First-principles data

Q: What does RPBE//r2SCAN+rVV10 give for the reaction O-Zr(NEtMe)3* + H2O → O-Zr(NEtMe)2(OH)* + HNEtMe (co-reactant's ligand exchange; following O-H* + Zr(NEtMe)4 → O-Zr(NEtMe)3* + HNEtMe; the grafted Zr is bonded to one O and two OH of the surface) on hydroxylated α-Al2O3(0001), with 15.3 bridging OH per nm² (1.37 nm² cell) (remark: not checked against measurements)?
A: The pre-reaction adsorption energy (negative = energetically favorable) is -0.13 eV, the reaction energy from separated reactants to separated products is -1.35 eV, the reaction energy at the best site found, after byproduct desorption and relative to the separated reactants is -1.42 eV, the reaction energy ΔE_r before product desorption, referenced to the separated reactants is -0.19 eV and the desorption energy E_des of the gaseous product is -1.16 eV.